Calculated properties

According to r2SCAN, MgCoSi in P4/nmm has an unscreened plasma frequency of 4.97 eV, an RMS Fermi velocity of 6.06 ×10⁵ m/s, a product of electrical resistivity ρ and carrier mean free path λ of 12.8 ×10⁻¹⁶ Ω m², a smallest intraband plasma frequency of 4.79 eV, a max. plasma freq. of 5.30 eV and a best-axis ρλ of 11.6 ×10⁻¹⁶ Ω m².

At the r2SCAN+U level, Mn2Tl3LiCl9 in No. 164 shows a heat of formation of -1.43 eV per atom.

At the r2SCAN+rVV10 level, RhSe in Cmcm shows a wavelength of the reflectance dip of 640 nm and a reflectivity at the dip of 34 %.

At the r2SCAN level, Mg2(SO3)(SO4) in P-1 shows an average Bader charge of Mg of 1.79 e, an average Bader charge of S of 3.38 e and an average Bader charge of O of -1.47 e.

At the HSE06 level, Bi2CuMnS5 in Cmc21 shows a calculated energy gap of 0.06 eV.

According to r2SCAN, Pt6Y2Ge in No. 164 has a modulus of elasticity in shear of 46.2 GPa, a Young's modulus of 128 GPa, a Poisson ratio (ν) of 0.38, a D_calc of 14.6 g/cm³, an inverse volume compressibility of 177 GPa and an elastic anisotropy (universal index) of 2.5.

According to r2SCAN+U, VMg5O6 in No. 12 has a first-neighbor distance r(Mg–O) of 2.07 Å and a first-neighbor distance r(V–O) of 2.15 Å.

According to r2SCAN, La2ScZn3 in P63/mmc has a CIELAB lightness of 85, an a* of -1, a b* value of 0.00 and a C* (CIELAB color) of 1.